Simulation summary

Within LDA, antipolar o-ZrO$_{2}$ (Pbca) with 6.25% La cation substitution compensated by 1.56% vacancies on the O sublattice (+3% biaxial strain relative to the polar phase's (001) plane, lowest-energy orientation for this phase, one Zr$_{30}$La$_{2}$O$_{63}$ SQS cell) (remark: not checked against measurements) is found to have an energy relative to the polar orthorhombic Pca2_1 film of -23.8 meV per formula unit.